First-principles data

Rb4HCl2Br (P2/m, no. 10) | vdW-DF-cx | calculated smallest valence-to-conduction band gap at the same k-point: 3.958 eV
MgSc2Zn (P4mm, no. 99) | r2SCAN+SOC | calculated E_g: 0.00 eV